Calculated properties

[DFT (r2SCAN)] threefold-coordinated Ga with a dangling bond, bonded to two As and one O, near the interface of Al2O3 on the cation-terminated In0.5Ga0.5As(001) surface, 0.5 Å into the In0.5Ga0.5As from interface 2, the lower cation-terminated (001) face of In0.5Ga0.5As against Al2O3, total charge 0, reaction: among the atoms of Ga-H + H′2, a step that breaks In-H and H-H and forms Ga-H, In-O and H-H (remark: one path at one site in one model; the reactants have a lower arrangement; not checked against measurements): reaction energy (final less initial state) = -0.49 eV
[DFT (r2SCAN)] GaP:Te (F-43m, N_Te = 7.7×10²⁰ cm⁻³, 3.12% of P sites), periodic array of neutral dopants, at the undoped r2SCAN lattice, no spin-orbit coupling (remark: the same calculation in HSE06 missed its lab check): optical effective mass (undoped host with as many electrons in rigid bands) = 0.420 m_e, unscreened plasma energy (undoped host with as many electrons in rigid bands) = 1.59 eV
[DFT (r2SCAN)] N on Si's site near the interface of SiO2 on Si(001) (model 2), 3.1 Å into the Si from interface 1 (remark: one site in one model; the same calculation in HSE06 missed its lab check): transition level above valence band of Si (0/-1) = 0.66 eV
[PW6B95-D3(BJ)//ωB97X-D3(BJ)] protolytic elimination of HCl from Ta(CH3O)(CH3)3Cl + CH3OH to form Ta(CH3O)2(CH3)3 in the gas phase (remark: the same calculation in ωB97M-V missed its lab check on transition metals' reaction enthalpies): reaction enthalpy at 298 K = 5.2 kJ/mol
[r2SCAN on r2SCAN+rVV10 geometries] 2H-stacked MoTe2 (P63/mmc) in which rhenium substitutes for 2% of the molybdenum atoms (impurity density 2.6×10²⁰ cm⁻³), bulk layered crystal, periodic array of neutral dopants, at the undoped r2SCAN+rVV10 lattice, site symmetry mm2, no spin-orbit coupling (remark: not checked against measurements; another form is close in energy, and other methods may prefer it): magnetic moment per dopant = 1 μB, magnetic moment on Re = 0.48 μB, magnetic moment on Re's neighbors = 0.01 μB
[hybrid DFT (HSE06)] alpha-quartz SiO2 (P3221), Sn on Si's site next to Zr on Si's site, charge +1, spin 1/2, about C1 symmetry, nucleus: O with 1 Si at 1.62 Å and 1 Zr at 1.93 Å, 2.57 Å from the atom with the most spin: principal ¹⁷O hyperfine value (smallest in size) = -6.07 MHz, principal ¹⁷O hyperfine value (middle in size) = -6.40 MHz, principal ¹⁷O hyperfine value (largest in size) = -26.9 MHz, core-polarization part of the isotropic ¹⁷O hyperfine coupling = 5.45 MHz
[ωB97M-V/SMD//B3LYP-D4] TS2 for Si–N bond cleavage of Si(OH)2F–NHSiH3 by H3PO4/H3O⁺ in water, a cluster model of Si₃N₄, 3 further explicit waters, etchant at 1 mol/L, its parts already together, associative path; at this point: Si-N breaks and 2 H transfers: Si-N Wiberg bond order (bond to the leaving group) = 0.20, intrinsic atomic orbital charge on the central Si = 1.97 e, intrinsic atomic orbital charge on the leaving N = -0.99 e
[r2SCAN ΔSCF on r2SCAN+rVV10 geometries] bare Ta(110) slab, surface Ta atom (bonded to 10 Ta, and to 2 Si of the adsorbate; level with the adsorbate-free surface's top heavy atom) beside the adsorbed product of the step Si2H6 → SiH3* + SiH3*, coverage 0.81 per nm² (remark: its lab check passed, but had no case like this; the product may have lower forms): core-level Ta 4f7/2 binding energy (from the Fermi level, calibrated to one measured line) = 21.63 eV, core-level Ta 4f7/2 binding-energy shift (relative to the substrate's own line) = 0.06 eV, initial-state part of the Ta 4f7/2 shift (relative to the substrate's own line) = 0.04 eV, final-state (screening) part of the Ta 4f7/2 shift (relative to the substrate's own line) = 0.02 eV